the reactant complex (RC) of the protolysis Zr(OH)2F2(g) + H2O(g) → Zr(OH)3F(g) + HF(g) (in the singlet electronic state) was studied in ωB97X-D3(BJ), where its distance between the H and F atoms that become bonded in the reaction equals 2.49 Å and its MBO of the H–F bond that forms in the reaction equals 0.00. Within r²SCAN on HSE06 geometries, Y substituting for Al next to Y substituting for Al (Y_{Al}–Y_{Al}) in aluminum nitride (charge -1, spin 1/2, about Cs symmetry, nucleus: Al with 4 N at 1.79 to 1.92 Å, 3.28 Å from the atom with the most spin) (remark: the sign means little, as η is near 1) is found to have an aluminum-27 nuclear quadrupole coupling eQV_zz/h of 4.53 MHz. C substituting for Al next to La substituting for Al (C_{Al}–La_{Al}) in α-alumina (R-3c) (charge 0, spin 1/2, about C1 symmetry, nucleus: La with 10 O at 2.11 to 2.97 Å, part of the defect, 3.17 Å from the atom with the most spin) was studied in r²SCAN on HSE06 geometries, where its Voronoi atomic spin population ρ equals 0.005 electrons. Within hybrid DFT (HSE06), P-for-O substitution in a freestanding monolayer of BiOCl (remark: a further charge may be stable) is found to have a stable charge state at midgap Fermi level of 2 e, a q_max (stable charge states) of 2 e and a most negative thermodynamically stable charge of -1 e.